{"compound": "Al3 N8 Sc5", "space_group": "R-3m", "system": "-4.5% axial strain along [1-100] at fixed cross-section", "method": "r²SCAN", "strain energy per atom [meV/atom]": 33.33, "tension-positive uniaxial stress [GPa]": -23.64}
{"compound": "Mo4 W3", "space_group": "Fmmm", "system": "(001) plane strained biaxially by +1.6%, remaining dimensions unchanged", "method": "CHGNet 0.3.0 (machine-learned potential)", "strain energy per atom [meV/atom]": 15.86, "mean biaxial stress (tension positive) [GPa]": 9.458}
{"compound": "Hf1 Nb1 O4", "space_group": "P-4m2", "system": "-3.6% axial strain in the [110] direction", "method": "SevenNet-l3i5 (machine-learned potential)", "strain energy per atom [meV/atom]": 13.47, "tension-positive uniaxial stress [GPa]": -10.27}
{"compound": "Ag2 Al1 Cu2", "space_group": "R3m", "system": "+2.4% axial strain in the [0001] direction", "method": "GGA-PBE", "strain energy per atom [meV/atom]": 3.094, "tension-positive uniaxial stress [GPa]": 2.730}
{"compound": "GeBiSbTe4", "system": "sheet, -2% uniaxial strain in its plane, at right angles to a shortest lattice vector", "method": "GGA-PBE", "strain energy per atom [meV/atom]": 2.370, "in-plane uniaxial stress (+ tensile, − compressive) [N/m]": -1.583}
{"compound": "yttrium(III) oxide", "space_group": "P-421c", "system": "+1.6% biaxial strain parallel to (110)", "method": "CHGNet 0.3.0 (machine-learned potential)", "strain energy per atom [meV/atom]": 3.514, "mean biaxial stress (tension positive) [GPa]": 1.843}
{"compound": "Fe1 Ni1 O3", "space_group": "R-3", "system": "+2% biaxial strain parallel to (10-10)", "method": "PET-OMat-S (machine-learned potential)", "strain energy per atom [meV/atom]": 5.654, "mean biaxial stress (tension positive) [GPa]": 4.245}
{"compound": "Al2 N1 P1", "space_group": "P3m1", "system": "(11-20) plane strained biaxially by +2%, remaining dimensions unchanged", "method": "GGA-PBE", "strain energy per atom [meV/atom]": 9.580, "mean biaxial stress (tension positive) [GPa]": 4.945}